Computed values

Compound  Space group  Case  Theory  Remark  Result
SrMg3SiN4  I41/a  Mg vacancy, site 16f at 0.02 0.41 0.56  r2SCAN with HSE06 band edges  -  no. of unpaired electrons for defect charge -1 1; no. of unpaired electrons for defect charge -2 0.00
stannite Cu2HgGeS4  I-42m  Ge vacancy  r2SCAN with HSE06 band edges  further charges may be stable  no. of unpaired electrons for defect charge +2 0.00; no. of unpaired electrons for defect charge 0 0.00; no. of unpaired electrons for defect charge -2 2
Ba3S4I2  C2/c  Te on I's site  r2SCAN+rVV10 with HSE06 band edges  -  no. of unpaired electrons for defect charge +1 0.00; no. of unpaired electrons for defect charge 0 1; no. of unpaired electrons for defect charge -1 0.00
BaMoO₃(SeO₃)  P2₁/c, No. 14  point defect K(Ba)  r2SCAN with HSE06 band edges  -  no. of unpaired electrons for defect charge +1 0.00; no. of unpaired electrons for defect charge 0 1; no. of unpaired electrons for defect charge -1 0.00